DFT results

Formula  Space group  Case  Theory  Result
slab of platinum on rhodium on palladium (111) subjected to −1.5 percent strain  -  -  VASP (RPBE)  centre of gravity of the d band -2.24 eV; energy change of the most favourable swap with the second atomic layer 0.19 eV; OH adsorption energy minus the scaling prediction 0.16 eV; η_ORR 0.571 V; HER overpotential 0.11 V
cubic Pd4RbSr  F-43m  -  DFT-LDA  modulus of rigidity (G) 41 GPa; elastic modulus (E) 107 GPa
tetragonal PbS2 (lead(IV) sulfide)  I4/mcm  (112) facet  r2SCAN+rVV10  valence band maximum below the vacuum level 4.30 eV
monoclinic Cu12La7O36Sr5  C2  -  DFT (r2SCAN)  enthalpy of formation -1.99 eV atom⁻¹
H2N–Si(O)–O–Si–OH dimers at +1% strain  -  -  r2SCAN ΔSCF with a full core hole  N 1s BE shift 0.41 eV; Si 2p XPS shift of the left-hand atom 1.98 eV
monoclinic BrCuTe2  P21/c  -  r2SCAN+rVV10  magnetic moment 0.00 Bohr magnetons per atom
tetragonal Br6Tl2Zr  P4/mnc  -  r2SCAN+rVV10  mean atomic volume 31.6 Å3/atom
trigonal O9Sb4Tl2  P3  -  hybrid DFT (HSE06)  computed band gap Eg 3.28 eV
orthorhombic Ag2Br3Cs2I  Pmma  -  r2SCAN+rVV10  enthalpy of formation -1.20 eV atom⁻¹
Mg-doped (10^19.5 cm⁻³) GaAs alloyed with 20% GaP and grown at 1000 °C with an anion share of 0.4  -  -  VASP (PBEsol with hybrid band edges)  log10 of the number of compensating elementary charges per cm³ 19.04; μ − μ_sat 0.166 eV
hexagonal B2Co3Y  P6/mmm  -  DFT (r2SCAN)  enthalpy of formation -0.40 eV atom⁻¹
L10 InMg  -  -  DFT (r2SCAN)  enthalpy of formation -0.14 eV atom⁻¹
Al2O3: the α-Al2O3(0001) surface with 1 F, 1 O and 1 H added, structure 36c0da  -  -  DFT (r2SCAN)  total energy change from the initial state 0.13 eV
orthorhombic ILuTe(001) surface  Pmmn  -  r2SCAN+rVV10  surface energy σ 0.12 J/m^2
tetragonal Ni12Sn3Te2  I4mm  -  DFT (r2SCAN)  mean atomic volume 13.9 Å3/atom
Si: silicon with 1 B and 1 Sn added, and 3 Si removed, in charge state −1, structure 1aaaba  -  -  DFT (r2SCAN)  total energy change from the initial state -0.26 eV